## hexagonal antiperovskite Ba3NSb in P63/mmc, (11-20) surface, 7.6 Å film
RPBE results
E_vac − E_CBM: 0.6 eV

## In3AlGaN2As3 in Cm, (010) surface, 7.8 Å film
r2SCAN results
E_vac − E_CBM: 4.2 eV

## rhombohedral antimony triselenide in R-3m, nanosheet, 2L
PBE+D3(BJ) results
E_vac − E_CBM: 4.9 eV
experiment: Sb2Se3 (Pnma): electron affinity 4.15 eV

## MgSnN2 (magnesium tin nitride) in P3m1, (11-20) surface, 3.5 Å slab
vdW-DF2 results
E_vac − E_CBM: 4.4 eV

## (11-20)-oriented InAl2Sb3 surface in P3m1, 6.7 Å slab
AM05 results
E_vac − E_CBM: 4.5 eV

## BP (boron phosphide) in P6_3/mmc, nanosheet, 2L
r2SCAN results
E_vac − E_CBM: 4.8 eV

## SiGe in Pmma, (001) surface, 16.8 Å film, hydrogen-capped
PBE results
E_vac − E_CBM: 3.8 eV

## (10-10)-oriented wurtzite zinc telluride surface in P6_3mc, 3.7 Å slab
PBE+D3(BJ) results
E_vac − E_CBM: 3.1 eV
experiment: ZnTe (cubic, F-43m): electron affinity 3.5 eV

## (010)-oriented CdHgZnS3 surface in Imm2, 4.0 Å slab
PBE0@PBE results
E_vac − E_CBM: 3.2 eV

## (0001)-oriented InGaO3 surface in R-3, 18.6 Å slab
PBEsol+D3(BJ) results
E_vac − E_CBM: 4.3 eV

## SiC (silicon carbide) in C2/m, (100) surface, 14.9 Å slab
r2SCAN+D3(BJ) results
E_vac − E_CBM: 3.5 eV
experiment: SiC (6H, P63mc): electron affinity 3.7 eV (300 K)

## (11-20)-oriented ordered Cd0.5Zn0.5Te surface in P3m1, 6.6 Å slab
HSE06 results
E_vac − E_CBM: 3.2 eV